Calculated properties

According to PBE, Zr3VN4 in Pm-3m (-0.5% biaxial strain in the (001) plane) has a volume of 11.5 Å³ per atom.
According to LDA, In2GaP3 in Cm has a volume of 23.0 Å³ per atom.
At the PBEsol level, LaScHf₂O₇ in Immm (C2 ordered phase, 67% dissimilar pairs) (remark: doubtful: the cells may differ in a second way, such as a distortion that only some of them made, so their differences needn't come from the stated change) shows a volume of 12.4 Å³ per atom.
At the LDA level, MgZnO2 in P3m1 (+2.4% uniaxial strain along [0001]) shows a volume of 11.4 Å³ per atom.
At the PBE level, Mn₃AlB₂ in P6₃/mmc shows a volume of 10.6 Å³ per atom.
According to LDA, NaBiS₂ in R3̄m has a volume of 23.0 Å³ per atom.
According to PBEsol, Mo₃CrN₄ in P2/m (remark: doubtful) has a volume of 9.4 Å³ per atom.
According to Stillinger-Weber (force field), CdZn3S3Se in P3m1 (+4.5% biaxial strain in the (0001) plane) has a volume of 23.0 Å³ per atom.